Calculated properties

With HSE06 hybrid DFT, we obtain for a nitrogen–aluminum defect pair (N$_{\mathrm{O}}$–Al$_{\mathrm{Hf}}$) in ordered Hf$_{0.5}$Zr$_{0.5}$O$_{2}$ (space group Pc, #7) (ordered alloy, ground-state structure in each charge state) (remark: the supercell may bias an open shell's anisotropy; not checked against measurements) a slope of defect formation energy vs. (001) biaxial tensile strain, charge state +3, Fermi level at VBM of -85 meV/% and a formation energy change per unit tensile strain under [100] uniaxial stress, q = +3, E$_{F}$ at the valence band maximum of -66 meV/%. With GGA-PBEsol, we obtain for wurtzite-type GaN substituted with calcium on 6.25% of the cation sites and compensating nitrogen vacancies on 2.08% of the nitrogen sites (no applied stress, one SQS realization with cell contents Ga$_{45}$Ca$_{3}$N$_{47}$) (remark: the same calculation in r2SCAN+rVV10 missed its lab check) an ε∞ (E ⊥ c) of 6.26 and an electronic dielectric constant along [0001] of 6.40. Calculations on the gas-phase dissociative electron attachment e⁻ + Ta(OMe) → Ta⁻ + OCH3 with r2SCAN-D4//ωB97X-D3(BJ) (remark: not checked against measurements; an atom's spin-orbit lowering may be too small) yield a minimum energy thermochemically required for the reaction at 0 K of 4.07 eV. With HSE06 hybrid DFT, we obtain for AlN (wurtzite), Be content 16.7% and Ge content 16.7% of cation sites (0 GPa, Al$_{32}$Be$_{8}$Ge$_{8}$N$_{48}$ quasirandom supercell, single configuration, one polar domain) (remark: not checked against measurements) a second-order elastic constant C11 of 394 GPa, a second-order elastic constant C12 of 128 GPa, a second-order elastic constant C13 of 102 GPa, a second-order elastic constant C33 of 385 GPa and a second-order elastic constant C44 of 119 GPa. Calculations on Co at the Σ11 (113)[1$\bar{1}$0] symmetric tilt grain boundary in fcc Ir (taking the place of iridium atoms, 8.16 solute atoms per square nanometre) with GGA-PBEsol yield a Co solute magnetic moment of 1.42 μB. With harmonic transition-state theory on r2SCAN+rVV10//rev-vdW-DF2, we obtain for the reaction NH* → H* + N* on Si-terminated MnP-type RhSi(011) (axes b < a < c) (remark: the same calculation in rev-vdW-DF2 missed its lab check on barriers) a log10 of the rate constant of the forward reaction in s⁻¹ at 200 °C of -3.9, a log10 of the rate constant of the forward reaction in s⁻¹ at 300 °C of -0.9, a log10 of the rate constant of the forward reaction in s⁻¹ at 400 °C of 1.2 and a common logarithm of the rate constant of the back reaction in s⁻¹ per site, at 300 °C and unit coverages of 3.9. With transition-state theory on rev-vdW-DF2//r2SCAN+rVV10, we obtain for bis(cyclopentadienyl)dimethylhafnium adsorbed on a full inhibitor layer of trimethoxy(propyl)silane (bound by Si(nPr)(OMe)3 + H* → SiC5H13O2* + CH4O; 2.5 per nm²), less one molecule per cell, on a-HfO$_{2}$ with an OH site density of 6.7 sites/nm² (surface cell area 1.19 nm²) (remark: not checked against measurements; one patch of a glass that a learned potential made; with estimated vibrations) an activation energy for molecular desorption from the Arrhenius equation at 250 °C of 0.80 eV, a log10 of the molecular desorption rate constant in s⁻¹ at 150 °C of 8.2, a log10 of the molecular desorption rate constant in s⁻¹ at 250 °C of 10.1 and a log10 of the molecular desorption rate constant in s⁻¹ at 350 °C of 11.3. Calculations on an O atom (bonded to 2 In and 1 Zn; 1.69 Å from the defect) at interstitial H (charge +1; as a hydroxyl; nearest metals Zn at 2.4 Å, In at 2.5 Å, Zn at 2.6 Å, In at 2.7 Å and Ga at 3.0 Å) in amorphous 4:2:3 indium-gallium-zinc oxide with r2SCAN meta-GGA (remark: such values missed their lab check; a learned potential made the glass; the sign means little, as η is near 1) yield a C_Q(¹⁷O) of -3.01 MHz and an asymmetry η$_{Q}$ of the quadrupole coupling tensor of 0.97. With RPBE//r2SCAN+rVV10, we obtain for the reaction Ni* + 2 Cl* + HBr(g) → Ni vacancy + NiClBr(g) + HCl(g) at a top Ni atom (originally bonded to 5 Cl) on NiCl$_{2}$ surface with (10$\bar{1}$4) orientation (1.44 nm² supercell) (remark: r2SCAN+rVV10 missed its lab check on which materials etch) a ΔE$_{rxn}$ per atom removed (overall reaction) of 1.22 eV. Calculations on the double Shockley stacking fault (5,1) on (0001) in SiC (space group P63mc) (6H polytype, Zhdanov numbers counted towards the Si face) with HSE06 on r2SCAN geometries yield a potential energy offset for electrons across the fault, cation-face side minus anion-face side of -0.006 eV. Calculations on the monoanion [PtCl2(OH)(H2O)]⁻ in water solution (square-planar configuration, multiplicity 1) with ωB97M-V/SMD//B3LYP-D4 with no outer waters yield a Wiberg index for the platinum–chlorine bond of 0.45, a Wiberg bond index (WBI) between Pt and the hydroxo ligand of 0.56 and a Wiberg bond index (WBI) of the Pt–water bond of 0.27. With r2SCAN+rVV10, we obtain for rutile TiO2 with 2 Al for Ti and 1 O vacancy in 16 formula units (lowest arrangement found, (101) film clamped to the lattice of MoO2, space group P1) (remark: not checked against measurements; the rutile cell can't hold a distortion that may lower it; for one orientation of the dopants) a normalized projection of the VBM onto O atoms of 0.96, a fraction of Ti character at the bottom of the conduction band of 0.94 and a fraction of O character at the bottom of the conduction band of 0.06.